First-principles data

According to LC-ωPBE-D3(BJ)/SMD//B3LYP-D4, the aqueous oxidation of the Si-C bond of Si(OSiH3)(OH)2-CH3 (a cluster model of a low-k organosilicate) by H2O2 (3 further explicit waters, etchant at 1 mol/L, multistep oxidation) (remark: this method missed its lab check) has a Gibbs free energy barrier at 25 °C (largest rise from the reactants or any preceding minimum) of 195.7 kJ mol⁻¹ and a log10(k_Eyring/s⁻¹) per bond at 25 °C with 1 mol/L etchant of -21.5.

At the DFT (PBEsol) level, a lone Ti adatom on 3% biaxially compressed Ag(111) (remark: not checked against measurements) shows a lowest hopping diffusion barrier of 0.010 eV.

At the PBEsol on HSE06 geometries level, the Zn-Mn pair (Zn(Ga)–Mn(Ga)) in α-GaN (charge -1, spin 2, about Cs symmetry, nucleus: Ga with 4 N at 1.92 to 1.96 Å, 3.16 Å from the atom with the most spin, mean of 2 alike) (remark: the isotropic part lacks core polarization) shows a ⁶⁹Ga isotropic hyperfine coupling of 13.7 MHz and a dipolar hyperfine coupling T(⁶⁹Ga) (A∥ = A_iso + 2T) of 0.83 MHz.

According to r2SCAN ΔSCF on HSE06+D3(BJ) geometries, a Mo atom (bonded to 5 S at 2.35 to 2.39 Å; 4.1 Å from the defect's centre; 3.0 Å into the monolayer MoS2 from the other interface) at an S vacancy with added 2 F (charge -1; spin moment 1 μB; 0.7 Å into the monolayer MoS2 from the interface) in a stack of amorphous SiO2/monolayer MoS2 stack (remark: atoms' shifts narrowly missed their lab check; one small model of the interface; the mean of any spin-split line; includes a wider rearrangement of the stack; atoms move off their sites) has a defect-induced shift in the Mo 3d binding energy of the same atom of -0.76 eV.

At the finite-field PBEsol level, those unreacted O-H bonds that were held in place (5 per cell) around the step O-HfCl3* + H2S → O-HfCl2(SH)* + HCl (earlier: HfCl4 binds at O-H and loses Cl as HCl) on α-cristobalite SiO2(101) slab bearing 4.9 single silanols (≡Si-OH) per square nanometer of surface (simulation cell of 1.6 nm²) (remark: not checked against measurements; each bond is taken as a local mode) shows a total IR intensity of their stretching modes before the reaction step (electric field normal to the surface) of 162 km/mol.

At the DFT (r2SCAN) level, Mn_Co at the Σ9 (221)[1-10] STGB in fluorite-structured CoSi2 (one solute per 1.27 nm² of GB, occupying the Co site that is most compressed) (remark: not checked against measurements; a lower, rearranged form isn't counted) shows a segregation energy relative to a substitutional site in bulk CoSi2 (negative = favorable segregation) of -0.19 eV.

At the ωB97M-V//ωB97X-D3(BJ) level, the insertion SiHCl3(g) + SiHCl(g) → SiHCl2SiHCl2(g) shows a κ_Eckart (highest TS, 100 °C) of 1, a κ_Eckart (highest TS, 200 °C) of 1, a κ_Eckart (highest TS, 300 °C) of 1 and a κ_Eckart (highest TS, 400 °C) of 1.

At the ωB97M-V/SMD//B3LYP-D4 level, the transition state in the aqueous cleavage of the Si-N bond of Si(CH3)3-NHSiH3 (a cluster model of SiCN) by HF with HCl (3 further explicit waters, etchant at 1 mol/L, its parts already together, direct path with no adduct; at this point: Si-F forms, Si-N breaks and 2 H transfers) shows a WBI(Si–N_leaving) of 0.46, a partial charge on the central Si from IAO population analysis of 1.49 e, an IAO charge on the leaving N of -0.94 e and a Wiberg index for the partially formed Si-F bond of 0.22.

At the DFT (r2SCAN) level, solute Nb atoms in AuAl2 (No. 225) (chemical potentials bounded by the elemental phases or spontaneous vacancy formation, competing compounds not considered) (remark: this method missed its lab check) shows an equilibrium activation energy for diffusion by the Al vacancy mechanism, relative to its most stable site (Au-rich limit) of 2.22 eV and an equilibrium activation energy for diffusion by the Al vacancy mechanism, relative to its most stable site (Al-rich limit) of 2.95 eV.

According to optB88-vdW//rev-vdW-DF2, the reaction AlI* → Al* + I* on Al/Rh-terminated RhAl(110) precovered with 8.9 O per nm² (1.01 nm² cell) (remark: this method puts whole depositions too far uphill; the surface itself rearranges; may include a further rebuilding of the surface) has a Δ_rE for separately adsorbed species of 0.15 eV.

At the r2SCAN on HSE06 geometries level, the vacancy-Zr pair (v(Al)–Zr(Al)) in 2H-AlN (charge -1, spin 1/2, about C1 symmetry, nucleus: Al with 4 N at 1.87 to 1.90 Å, 1.87 Å from the atom with the most spin) shows a site spin magnetisation (Voronoi-cell integration) of -0.003 electrons.

At the optB88-vdW//rev-vdW-DF2 level, adsorbed SiCl3N(CH3)2 splitting into adsorbed N(CH3)2 and SiCl3 on tetragonal MoSi2(110) with Mo/Si termination (remark: the same calculation in rev-vdW-DF2 missed its lab check; only an estimate, as no saddle converged) shows a forward activation barrier from the adsorbed reactant of 0.87 eV and a transition-state energy referenced to the vapor-phase reactant of -0.87 eV.

At the r2SCAN+rVV10 level, the oxygen vacancy near the interface between amorphous Al2O3 and SnO(001) (z = 3.8 Å into a-Al2O3 (z = 0 at interface 2), bonding neighbors: 3 Al) (remark: one site in one model; a nearby site is lower; a lower state of another sort isn't counted; not converged with the cell's size; a lower structure may be missing; the same calculation in HSE06 missed its lab check) shows a U_eff (q = +1) of 0.83 eV.

At the r2SCAN+rVV10 level, a surface Hf atom (bonded to 4 O and 2 F, and to S of the adsorbate; 1.0 Å below the adsorbate-free surface's top heavy atom) beside intact adsorbed EtSH on fluorinated monoclinic HfO2(001), with 7.6 bridging F per nm² (coverage 0.95 per nm²) (remark: one of several forms of this termination; the surface is metastable, as it has a lower form) shows a smallest bonded Hf–O distance of 1.94 Å, a longest Hf–O bond length of 2.25 Å, a smallest bonded Hf–F distance of 2.10 Å, a longest Hf–F bond length of 2.17 Å and a distance from surface Hf to the bonded S atom of the adsorbate of 2.75 Å.

According to RPBE, a Mg monomer on Ir(111) (non-reacted adsorption configuration) (remark: the same calculation in r2SCAN+rVV10 missed its lab check) has an adatom binding energy E_b, free-atom reference (positive = bound) of 2.19 eV.

At the ωB97M-V/C-PCM//B3LYP-D4 level, the GeH(OH)2-SiH3 + OH⁻ + N(CH3)4⁺ reaction (aqueous, Ge-Si cleavage, SiGe cluster model) (with 3 extra water molecules treated explicitly, 1 mol L⁻¹ preassembled etchant, via an associative pathway) (remark: this method missed its lab check; ωB97M-V's barriers for Ge and SiGe are far above those from measured etch rates) shows a Gibbs free energy barrier at 25 °C (largest rise from the reactants or any preceding minimum) of 58.0 kJ mol⁻¹ and a log10 of the per-bond transition state theory rate in s⁻¹ at 25 °C with 1 M preformed etchant complex of 2.6.